First-principles data

Mo₄CrW₅Co₂ (space group C2/m, monoclinic); mBEEF; calculated E_gap: 0.00 eV